| Crystal | Symmetry | Case | Theory | Remark | Combined area of the spin-up and spin-down Fermi surfaces [Å⁻²] | Average Fermi velocity [×10⁵ m/s] | N(EF) [states/(eV atom)] |
|---|---|---|---|---|---|---|---|
| gamma-TiCu | P4/nmm | - | HSE06 | not checked against measurements | 24.4 | 5.36 | 0.423 |
| Au2InGa2 | P6_3/mmc | - | LAK | not checked against measurements | 24.4 | 11.1 | 0.304 |
| LaCu2 | P6/mmm | - | HSE06 | not checked against measurements | 26.6 | 7.31 | 0.490 |
| HfBe2 | P6/mmm | - | HSE06 | not checked against measurements; the lattice has imaginary phonons at 295 K in one or more functionals | 33.6 | 6.72 | 0.412 |
| Mn5Si3-type pentatitanium trisilicide | - | - | RPBE | not checked against measurements | 13.6 | 2.64 | 0.536 |
| TiRe | Pm-3m | - | TASK | not checked against measurements | 49.0 | 8.12 | 0.685 |
| Heusler ScNi2In | - | - | TASK | not checked against measurements | 33.2 | 5.77 | 0.546 |
| L12 Ag3In | - | - | LAK | not checked against measurements | 33.5 | 13.9 | 0.287 |
| YNi4Si | Cmmm | with lattice parameters ordered a < b | RPBE | not checked against measurements | 26.4 | 4.14 | 0.633 |
| LaNi2Si | R-3m | - | TASK | not checked against measurements | 25.1 | 6.40 | 0.478 |
| Mg2Cu3Si | P63/mmc | - | r2SCAN | not checked against measurements | 20.9 | 8.82 | 0.211 |
| cubic Laves phase Al2Lu | - | - | HSE06 | not checked against measurements | 21.2 | 6.32 | 0.454 |